- coincidence interface of Cu(111) with Ta-terminated rock-salt TaN(111), near-coincidence 13:9 cell, rotated through 13.9°, TaN layer under -2.3% and -2.3% in-plane strain: r2SCAN+rVV10 (remark: not checked against measurements; an idealized interface; the partner has distorted) work of cleaving inside the Cu, leaving its interfacial layer attached 3.52 J/m²
- coincidence interface of Cu(111) with Mo(110), surface cell ratio 10:8, misorientation 5.3°, Mo strain ε1 = 0.3%, ε2 = -1.7%: DFT (PBEsol) (remark: not checked against measurements; an idealized interface) work of cleaving inside the Cu, leaving its interfacial layer attached 3.23 J/m²